DFT results

Calculations on UNi4Sn (F-43m) with r2SCAN yield an abs. cross section per particle volume (small sphere in water, 400–700 nm) of 10 μm²/μm³ and an abs. cross section per particle volume (small sphere in water, 700–1350 nm) of 4.3 μm²/μm³.

With r2SCAN, we obtain for Sc2Bi (I4/mmm) an abs. cross section per particle volume (small sphere in water, 400–700 nm) of 11 μm²/μm³ and an abs. cross section per particle volume (small sphere in water, 700–1350 nm) of 7.9 μm²/μm³.

With r2SCAN, we obtain for In8Ga2Bi (C2/m) an abs. cross section per particle volume (small sphere in water, 400–700 nm) of 5.2 μm²/μm³ and an abs. cross section per particle volume (small sphere in water, 700–1350 nm) of 1.2 μm²/μm³.

With r2SCAN, we obtain for Ba3Sr2Au4 (C2/m) an abs. cross section per particle volume (small sphere in water, 400–700 nm) of 64 μm²/μm³ and an abs. cross section per particle volume (small sphere in water, 700–1350 nm) of 6.7 μm²/μm³.

Calculations on Zr3Pd4Zn2 (C2/m) with r2SCAN yield an abs. cross section per particle volume (small sphere in water, 400–700 nm) of 18 μm²/μm³ and an abs. cross section per particle volume (small sphere in water, 700–1350 nm) of 5.9 μm²/μm³.

With r2SCAN, we obtain for Pd5SiBi (P4/mmm) an abs. cross section per particle volume (small sphere in water, 400–700 nm) of 16 μm²/μm³ and an abs. cross section per particle volume (small sphere in water, 700–1350 nm) of 4.5 μm²/μm³.

Calculations on Ta3As (I-4) with r2SCAN yield an abs. cross section per particle volume (small sphere in water, 400–700 nm) of 11 μm²/μm³ and an abs. cross section per particle volume (small sphere in water, 700–1350 nm) of 4.0 μm²/μm³.

Calculations on TiW3 (Immm) with r2SCAN yield an abs. cross section per particle volume (small sphere in water, 400–700 nm) of 11 μm²/μm³ and an abs. cross section per particle volume (small sphere in water, 700–1350 nm) of 3.8 μm²/μm³.

Calculations on Ta4Cu3 (P6/mmm) with r2SCAN yield an abs. cross section per particle volume (small sphere in water, 400–700 nm) of 14 μm²/μm³ and an abs. cross section per particle volume (small sphere in water, 700–1350 nm) of 4.1 μm²/μm³.

With r2SCAN, we obtain for Hf2In2C (R-3m) an abs. cross section per particle volume (small sphere in water, 400–700 nm) of 14 μm²/μm³ and an abs. cross section per particle volume (small sphere in water, 700–1350 nm) of 5.5 μm²/μm³.

With r2SCAN, we obtain for La6AuZn5 (Immm) an abs. cross section per particle volume (small sphere in water, 400–700 nm) of 21 μm²/μm³ and an abs. cross section per particle volume (small sphere in water, 700–1350 nm) of 5.3 μm²/μm³.

With r2SCAN+rVV10, we obtain for HgGeSe (C2/m) an abs. cross section per particle volume (small sphere in water, 400–700 nm) of 10 μm²/μm³ and an abs. cross section per particle volume (small sphere in water, 700–1350 nm) of 3.4 μm²/μm³.